Computed values

Compound	Space group	System	Method	Result
Sn$_3$Si$_4$C$_5$	P3m1	lattice parameters set to Ge$_3$Si$_4$C$_5$ values	DFT-PBEsol	near-Fermi-level density of states (DOS, window half-width ≈ 0.4 eV) 0.252 states/eV per atom
Co$_7$Sn	Fm$\bar{3}$m	-	DFT (LDA)	V/N 11.1 A^3/atom